DFT results

[PBEsol] GaAl7As4Sb4 in Cm, +3% biaxial strain in the (100) plane, other dimensions held (remark: doubtful: the gap is so narrow that the bands may be inverted): me* = 0.08 m_0
[PBEsol] RuSbS in P21/c, +1.5% uniaxial strain along [010], other dimensions held: me* = 0.65 m_0
[RPBE+D3] B6Sb in R-3m: me* = 0.22 m_0
[optB88-vdW] AgAl5S8 in F-43m, at 3 GPa: me* = 0.23 m_0
[rev-vdW-DF2] SnGeS2 in Pmn21, +4.5% shear strain between [001] and [010] (remark: doubtful: the k-points may have missed a band edge, or a crossing of bands): me* = 0.30 m_0
[PBE] MgZnSSe in P3m1, -1% biaxial strain in the (0001) plane: me* = 0.20 m_0
[PBEsol] SnGeO4 in P2/c, +2% biaxial strain in the (001) plane: me* = 0.15 m_0
[PBEsol] Ga4TeSeS2, two-dimensional crystal, +2% biaxial strain in its plane: me* = 0.19 m_0
[LDA] Al4SbAs3 in P3m1: me* = 0.15 m_0
[LDA] defect chalcopyrite mercury selenogallate, -0.75% uniaxial strain along [001]: me* = 0.10 m_0
[GLLB-SC] Mg4GeSiO8 in P3m1, +1.6% uniaxial strain along [0001], other dimensions held (remark: doubtful: the differences between the cells may be largely numerical noise or rounding): me* = 0.51 m_0
[PBE] K2Zn3P2Br2 in Ima2, +1.5% shear strain between [001] and [100]: me* = 0.28 m_0